Computed values

Task: estimate the HSE06 result for F at an interstitial site paired with P incorporated on the Si sublattice in 4H-SiC (space group #186) (4H polytype, charge +1, spin 1/2, on the quasi-cubic site of Si, about C1 symmetry, nucleus: P with 4 C at 1.77 to 1.84 Å, part of the defect, 1.77 Å from the atom with the most spin) (remark: this charge is never the stable one; the isotropic part lacks core polarization).
Answer: smallest-magnitude principal value of the ³¹P hyperfine tensor -24.0 MHz, ³¹P A-tensor principal component of second-largest magnitude -24.5 MHz and largest-magnitude eigenvalue of A(³¹P) -33.8 MHz

Task: estimate the HSE06 result for Pt on Ga's site in zinc-blende GaP (space group F-43m) (charge -2, spin 1/2, about Cs symmetry, nucleus: P with 4 Ga at 2.35 to 2.38 Å, 5.88 Å from the atom with the most spin) (remark: the isotropic part lacks core polarization).
Answer: smallest-magnitude principal value of the ³¹P hyperfine tensor 33.8 MHz, ³¹P A-tensor principal component of second-largest magnitude 34.4 MHz and largest-magnitude eigenvalue of A(³¹P) 46.8 MHz